{"compound": "YScCu₂O₂S₂", "space_group": "P4mm", "method": "TASK", "harmonic mean of the directional hole effective masses [m0]": 1.046}
{"compound": "ZnTaVO₆", "space_group": "P1", "method": "MACE-MPA-0 (machine-learned potential)", "atomic volume [Å³/atom]": 15.7}